First-principles data

DFT-HSE06 gives Ca2H3Br [P-3m1] a computed least direct gap of 2.84 eV.